crystal & space group & system & functional & remark & result \\
\hline
the aqueous reaction SiHF2(SiH3) + S(O)2(OH)(OOH) → H2SO4 + SiF2(OH)(SiH3) & - & undissociated molecules at 1 mol/L in pure water, no explicit solvent & PBE0-D3(BJ)/SMD//B3LYP-D4 & checked against only a few measurements & G(products) − G(reactants) at 25 °C -470.0 kJ/mol \\
Zr diffusion along the Σ3 (112)[1-10] symmetric tilt grain boundary in fcc Cu & - & - & RPBE & the same calculation in r2SCAN missed its lab check & migration energy of the Zr–vacancy pair on Cu sites along [1-10] 0.64 eV; migration energy of the Zr–vacancy pair on Cu sites along [11-1] 1.16 eV; Em^[1-10] (Zr interstitial/interstitialcy) 0.74 eV; Em^[11-1] (Zr interstitial/interstitialcy) 1.16 eV \\
Re_6 cluster on monolayer WS2 & - & no reaction with the surface & HSE06+D3(BJ)//r2SCAN+rVV10 & the same calculation in r2SCAN+rVV10 missed its lab check; the program warned about an electronic state & energy of the heaped or upright form relative to the flat-lying form -2.35 eV \\
intermediate of the gas-phase protolysis Rh(hfac)(CO)2 + (CH3)2NNH2 → Rh(CH3N(CH3)NH)(CO)2 + Hhfac & - & singlet, whose only reacting bonds are the old H-N and the new Rh-N; Hhfac: hexafluoroacetylacetone (enol), hfac: hexafluoroacetylacetonate & ωB97X-D3(BJ) & - & Rh-O internuclear distance for the bond broken in going from reactants to products 4.08 Å; MBO of the Rh–O bond that breaks in the reaction 0.00; H-N internuclear distance for the bond broken in going from reactants to products 1.06 Å; MBO of the H–N bond that breaks in the reaction 0.86; Rh–N distance (bond formed in the reaction) 2.04 Å; Mayer bond order of the new Rh–N bond made by the reaction 0.85 \\
fluorinated monoclinic-phase HfO2(-111) in a rearranged configuration with surface fluorine, at an adsorbed HF loading of 0.8/nm² & - & removal of one surface atom as HfF4(g), 1.31 nm² surface cell & rev-vdW-DF2//r2SCAN+rVV10 & not checked against measurements; a rebuilt layer, which a real surface needn't reach; an upper bound & ΔE_rem (minimum over sites found, any ligands supplied by the surface) 2.10 eV \\
tetragonal perovskite BaTiO3 & - & Sr_Ti & DD-RSH-CAM & the perfect host is probably unstable at 0 K; a further charge may be stable & highest stable charge q 0.00 e; lowest stable charge state -2 e \\
Al-substituted ZnTe (F-43m, 3.12% Al occupancy on the Zn site, 5.6×10²⁰ cm⁻³) & - & neutral dopants in a periodic supercell, lattice constants fixed at the undoped r2SCAN+rVV10 values, without SOC & HSE06 on r2SCAN geometries & this method missed its lab check & computed band-gap change ΔEg for jellium electron doping of the pure host to the same carrier concentration -0.017 eV \\
InGaZnO4 & P2/m, monoclinic & W_In-Vac_In, Ga and Zn ordered in rows, charge -1, spin 1/2, on the In site with 6 O at a mean 2.19 Å and the In site with 6 O at a mean 2.19 Å, about C1 symmetry, nucleus: Zn with 4 O at 1.96 to 2.03 Å, 3.58 Å from the atom with the most spin & PBEsol on HSE06 geometries & sensitive to the k-mesh & ⁶⁷Zn quadrupolar coupling constant CQ 7.89 MHz; net unpaired spin inside the atomic Voronoi polyhedron 0.002 electrons \\